DFT results

| Crystal | Theory | Remark | Result |
|---|---|---|---|
| Rh(111) on corundum-structured Al₂O₃(011̄2) | r2SCAN+rVV10 | this method failed a lab check: a work of adhesion's change between two substrates | work of separation 1.53 J/m²; work of adhesion (capped at twice the metal surface energy) 1.53 J/m²; contact angle (CA) 115 deg |
| full-Heusler Co₂FeAl(110) deposited on cubic LaCd(110) | r2SCAN+rVV10 | - | work of separation 2.80 J/m²; shortest distance across the interface 2.66 Å; work function difference (Co₂FeAl minus LaCd) 1.50 eV |
| body-centered cubic Na(110) deposited on orthorhombic Np(010) | r2SCAN+rVV10 | - | work of separation 1.11 J/m²; shortest distance across the interface 3.17 Å; work function difference (Na minus Np) -0.731 eV |
| 1L-PtSeTe/1L-BiITe | r2SCAN+rVV10 | - | interlayer binding energy 13.0 meV/Å^2; interlayer separation 3.75 Å; interface dipole (ID) -0.0405 eV |